- CoZnCaF$_{6}$ in P$\bar{3}$1c: r²SCAN+U modulus of rigidity (G) 31.3 GPa, Young's modulus of elasticity 83.6 GPa, Poisson's ratio (μ) 0.33, ρ$_{calc}$ 3.95 g cm⁻³, hydrostatic bulk modulus 81.2 GPa, universal anisotropy index (5G_V/G$_{R}$ + K$_{V}$/K$_{R}$ − 6) 0.99
- WCu$_{2}$O$_{4}$ in P$\bar{1}$: r²SCAN modulus of rigidity (G) 25.1 GPa, Young's modulus of elasticity 66.1 GPa, Poisson's ratio (μ) 0.32, ρ$_{calc}$ 7.10 g cm⁻³, hydrostatic bulk modulus 44.1 GPa, universal anisotropy index (5G_V/G$_{R}$ + K$_{V}$/K$_{R}$ − 6) 2.7
- VIn$_{3}$Mg$_{2}$S$_{8}$ in R$\bar{3}$m: r²SCAN modulus of rigidity (G) 28.3 GPa, Young's modulus of elasticity 75.3 GPa, Poisson's ratio (μ) 0.33, ρ$_{calc}$ 3.82 g cm⁻³, hydrostatic bulk modulus 75.0 GPa, universal anisotropy index (5G_V/G$_{R}$ + K$_{V}$/K$_{R}$ − 6) 0.96
- Sc$_{3}$Si$_{2}$ in P4/mbm: r²SCAN modulus of rigidity (G) 68.1 GPa, Young's modulus of elasticity 165 GPa, Poisson's ratio (μ) 0.21, ρ$_{calc}$ 3.27 g cm⁻³, hydrostatic bulk modulus 94.2 GPa, universal anisotropy index (5G_V/G$_{R}$ + K$_{V}$/K$_{R}$ − 6) 0.23
- BaBi2 in P21/m: r²SCAN+rVV10 modulus of rigidity (G) 18.5 GPa, Young's modulus of elasticity 46.5 GPa, Poisson's ratio (μ) 0.25, ρ$_{calc}$ 8.22 g cm⁻³, hydrostatic bulk modulus 30.8 GPa, universal anisotropy index (5G_V/G$_{R}$ + K$_{V}$/K$_{R}$ − 6) 0.50
- germanium diselenide (GeSe$_{2}$) in Fdd2: r²SCAN+rVV10 modulus of rigidity (G) 12.7 GPa, Young's modulus of elasticity 31.7 GPa, Poisson's ratio (μ) 0.25, ρ$_{calc}$ 4.38 g cm⁻³, hydrostatic bulk modulus 19.5 GPa, universal anisotropy index (5G_V/G$_{R}$ + K$_{V}$/K$_{R}$ − 6) 1.2; vs observed: GeSe2 (amorphous): shear modulus 11 GPa, Young's modulus 27.5 GPa, density 4.16 g/cm³ (293 K)
- Y$_{4}$PS$_{3}$ in Cmmm: r²SCAN modulus of rigidity (G) 56.7 GPa, Young's modulus of elasticity 142 GPa, Poisson's ratio (μ) 0.25, ρ$_{calc}$ 4.64 g cm⁻³, hydrostatic bulk modulus 94.2 GPa, universal anisotropy index (5G_V/G$_{R}$ + K$_{V}$/K$_{R}$ − 6) 1.1
- CdSr$_{2}$As$_{2}$ in Cmc2$_{1}$: r²SCAN+rVV10 modulus of rigidity (G) 27.6 GPa, Young's modulus of elasticity 68.7 GPa, Poisson's ratio (μ) 0.25, ρ$_{calc}$ 5.10 g cm⁻³, hydrostatic bulk modulus 43.7 GPa, universal anisotropy index (5G_V/G$_{R}$ + K$_{V}$/K$_{R}$ − 6) 0.52